Calculated properties

[r2SCAN] O vacancy with 2 of its neighboring O swapped for 2 N, near the a-HfO2/a-In2O3 interface, 1.3 Å into the amorphous In2O3 from interface 1 (remark: one site in one model; one charge is only metastable; the glass itself may hold the carrier; the defect moves or rebonds away from this site; an unsure charge correction; the same calculation in HSE06 missed its lab check): transition level above valence band of amorphous In2O3 (+5/+2) = 1.21 eV